DFT results

At the r2SCAN level, monoclinic Ni₄Pt₃V₂ in C2/m shows an average interband ε₂ between 800 and 2500 nm of 63.